DFT results

According to r²SCAN, LiSr3Be3(BO3)3F4 [#160] has an ab-plane effective electron mass of 0.60 m_e and an effective electron mass in the c direction of 0.52 m_e.